First-principles data

[r²SCAN] HfWMn2 (P4/mmm): formation energy per atom = 0.05 eV atom⁻¹
[r²SCAN] AgPt2Se3 (P-3m1): formation energy per atom = -0.38 eV atom⁻¹
[r2SCAN+rVV10] Sc4BiSb2Te (P2/m): formation energy per atom = -1.13 eV atom⁻¹
[r2SCAN+U] Mn3Fe2Sb(PO4)6 (P1): formation energy per atom = -2.21 eV atom⁻¹
[r2SCAN+U] neltnerite (CaMn6SiO12): formation energy per atom = -2.38 eV atom⁻¹
[r²SCAN] VRu2Rh8 (C2/m): formation energy per atom = -0.12 eV atom⁻¹
[r²SCAN] TaNbMo2 (P4/mmm): formation energy per atom = -0.16 eV atom⁻¹
[r²SCAN] Cu5ZnAl4 (P4/mmm): formation energy per atom = -0.18 eV atom⁻¹
[r²SCAN] La2Pt5Cu5 (Pmmm): formation energy per atom = -0.69 eV atom⁻¹
[r2SCAN+rVV10] (H3O)C2O2Cl3·5H2O (P-1): formation energy per atom = -0.95 eV atom⁻¹
[r²SCAN] Ce3Zn11 (Immm): formation energy per atom = -0.33 eV atom⁻¹
[r²SCAN] Nb2Fe3Co (R-3m): formation energy per atom = -0.04 eV atom⁻¹
[r²SCAN] NaTlPdF6 (P42nm): formation energy per atom = -2.04 eV atom⁻¹
[r²SCAN] Sr3H5Br (Cmcm): formation energy per atom = -0.96 eV atom⁻¹
[r2SCAN+U] Mn2FeAlO6 (P1): formation energy per atom = -2.23 eV atom⁻¹
[r2SCAN+rVV10] CaPuI6 (R-3): formation energy per atom = -1.34 eV atom⁻¹